{"compound": "TiAsCl", "space_group": "P3m1", "system": "(0001)-plane biaxial strain: +2%", "method": "PBE+D3(BJ)", "volume [Å^3/atom]": 21.0}
{"compound": "Pb₂ZrTiO₆", "space_group": "Pmm2", "method": "DFT (PBE)", "remark": "doubtful", "hole eff. mass (directional harmonic avg.) [m_0]": 0.567}
{"compound": "BaSrHfTiO₆", "space_group": "Pmmm", "system": "(100)-plane biaxial strain: -1%", "method": "DFT (PBEsol)", "strain-induced change in total energy [meV per atom]": 3.247, "average in-plane stress (tensile positive) [GPa]": -4.115}
{"compound": "Mo₃VTe₈", "space_group": "P6̄m2", "system": "(0001)-plane biaxial strain: +3%", "method": "DFT-LDA", "magnetic moment [μB per atom]": 0.07}
{"compound": "KScNb2O6", "space_group": "P4/mmm", "method": "DFT (PBE)", "lowest zone-centre optic mode frequency (negative when imaginary) [cm-1]": -161.9}
{"compound": "ordered Ge₀.₅Si₂.₅N₄", "space_group": "R3̄m", "method": "PBE+D3(BJ)", "calculated direct band gap [eV]": 2.320}
{"compound": "PbZnSSe", "space_group": "P4/mmm", "method": "PET-OMat-S (machine-learned potential)", "lowest zone-centre optic mode frequency (negative when imaginary) [cm-1]": -139.2}
{"compound": "ordered Cd₀.₇₅Hg₀.₂₅S", "space_group": "P3m1", "system": "uniaxial [112̄0] strain of -1%", "method": "DFT (r2SCAN)", "volume [Å^3/atom]": 25.6}